Simulation summary

a mean-field microkinetic model on r2SCAN+rVV10//rev-vdW-DF2 (worse than guessing on published processes) run on thermal ALD of Ni on Ni(111) from Ni(iPr-dad)2, then CH3CH2I, then H2, doses: 10 Pa for 2 s then 100 Pa for 10 s then 100 Pa for 10 s, with 5 s purges, iPr-dad: 1,4-diisopropyl-1,4-diazabutadiene (remark: this model missed its lab check; the model has no sink for the precursor's carbon, so any that stays limits growth; self-limited growth) finished: net Ni growth per cycle (300 °C) = 1.3 atoms/nm², net Ni growth per cycle (400 °C) = 1.2 atoms/nm²